First-principles data

CoV<sub>2</sub>RuO<sub>6</sub> (R3), (0001) in-plane biaxial strain of +2% / rSCAN (remark: doubtful: the run may have ended in a false, metastable or unconverged electronic or spin state) / density of states within about 0.2 eV of the Fermi level: 0.684 states/eV per atom / spin polarisation near the Fermi level: 34.22 % / largest spin moment on one atom: 1.827 μB